DFT results

C18H30N4S2 [P-1] was studied in r2SCAN+rVV10, where its mean Bader charge on carbon atoms equals 0.22 e, its mean Bader charge on hydrogen atoms equals 0.03 e, its mean Bader charge on nitrogen atoms equals -1.28 e and its mean Bader charge on sulfur atoms equals 0.09 e. Within DFT-r2SCAN, Y4Pt2In5 [P2/m, monoclinic] is found to have a mean Bader charge on yttrium atoms of 1.65 e, a mean Bader charge on platinum atoms of -1.74 e and a mean Bader charge on indium atoms of -0.62 e. Within r2SCAN+U, MnCr2NbO8 [Cmmm, orthorhombic] is found to have a mean Bader charge on manganese atoms of 2.03 e, a mean Bader charge on chromium atoms of 2.02 e, a mean Bader charge on niobium atoms of 2.92 e and a mean Bader charge on oxygen atoms of -1.12 e. CuAu2Zn [I4/mmm] was studied in DFT-r2SCAN, where its mean Bader charge on copper atoms equals 0.35 e, its mean Bader charge on gold atoms equals -0.50 e and its mean Bader charge on zinc atoms equals 0.66 e. Within DFT-r2SCAN, Ra(XeF2)5(AsF6)2 [Fmmm, orthorhombic] is found to have a mean Bader charge on radium atoms of 1.85 e, a mean Bader charge on arsenic atoms of 3.27 e, a mean Bader charge on xenon atoms of 1.26 e and a mean Bader charge on fluorine atoms of -0.67 e. Within DFT-r2SCAN, Bi2MgZrO6 [R3, rhombohedral] is found to have a mean Bader charge on bismuth atoms of 1.91 e, a mean Bader charge on magnesium atoms of 1.76 e, a mean Bader charge on zirconium atoms of 2.62 e and a mean Bader charge on oxygen atoms of -1.37 e. Within DFT-r2SCAN, SrEuO(BO3) [Pnma, orthorhombic] is found to have a mean Bader charge on strontium atoms of 1.64 e, a mean Bader charge on europium atoms of 2.07 e, a mean Bader charge on boron atoms of 2.40 e and a mean Bader charge on oxygen atoms of -1.53 e. Within DFT-r2SCAN, Cr3MnAs4 [P2/m, monoclinic] is found to have a mean Bader charge on chromium atoms of 1.00 e, a mean Bader charge on manganese atoms of 0.95 e and a mean Bader charge on arsenic atoms of -0.99 e.